Computed values

Task: estimate the LDA result for Cd2SnPbAs2Sb2 (space group P1) (remark: doubtful: it includes the strain energy of another functional's geometry).
Answer: formation energy referenced to the Cc phases of CdSnAsSb and CdPbAsSb 0.302 meV/atom